r²SCAN+rVV10 predicts that initially bare (110)-oriented rutile SnO$_2$ after replacement of 0.8 × 10¹⁴ O atoms/cm² with 2 Br per atom removed (1.29 nm^2 surface supercell) (remark: from a provisional projection; sensitive to the slab's thickness) has a mean Br-Sn ICOHP for added bromine bonded to 2 Sn of -3.42 eV and a mean Br-Sn bond order (ICOBI) for added Br bonded to 2 Sn of 0.49.